Calculated properties

formula; space group; system; functional; remark; result
ScAlNb₂O₈; Cm, no. 8; point defect S_O (site 5 of 8), 1/32 substitution; DD-r2SCANH; -; "calculated largest eigenvalue gap in the neighborhood of the Fermi level 4.566 eV; calculated ε(lowest unoccupied) − ε(highest occupied) 4.566 eV"
Na₂H₂Ni₃P₂O₁₀; P-1, no. 2; point defect As_O (site 3 of 4), 1/20 substitution; r2SCAN; -; "net spin magnetization integrated over the cell 11 μ_B; max. atomic spin moment ms 1.696 μ_B"
MnVB₆; Cm, no. 8; -; LDA; -; calculated bandgap 0.00 eV
LaFe(11-20) surface; R-3m, no. 166; t_film = 3.9 Å; HSE06; doubtful; electron work function 2.83 eV
Ba₅Sr₄Mg(110) surface; P4/mmm, no. 123; t_film = 6.1 Å; PBEsol; -; electron work function 2.44 eV
Cs₂KMoF₆; Fm-3m, no. 225; neutral point defect Csᵢ, 30 atoms/cell; HSE06; -; "calculated largest eigenvalue gap in the neighborhood of the Fermi level 2.272 eV; calculated ε(lowest unoccupied) − ε(highest occupied) 0.544 eV; net spin magnetization integrated over the cell 8 μ_B; max. atomic spin moment ms 1.967 μ_B"
Ta₄MoS₁₀; R3m, no. 160; -; rVV10; -; average DOS within approximately ±0.4 eV of the Fermi level 0.532 states/eV per atom
A15 V₃Ge; Pm-3n, no. 223; point defect Cr_Ge, 25% Cr doping; OFR2; -; average DOS within approximately ±0.4 eV of the Fermi level 1.062 states/eV per atom